Simulation summary

Task: estimate the r2SCAN meta-GGA result for KNaNiF₄ (space group #42).
Answer: maximum site-projected spin moment 1.716 Bohr magnetons